First-principles data

crystal & system & theory & remark & energy of mixing from TaS2 and TaSe2 as such sheets [meV/atom] \\
\hline
Ta3SeS5 & ultrathin sheet & DFT-PBE & doubtful: it includes the strain energy of another functional's geometry & -0.238 \\
ordered TaSe1.5S0.5 & ultrathin sheet & PET-OMat-S (machine-learned potential) & doubtful: the cell and its end members may not have kept one structure & -3.833 \\
Ta3Se5S & ultrathin sheet & DFT-PBE & doubtful: the cell and its end members may not have kept one structure & -1.246 \\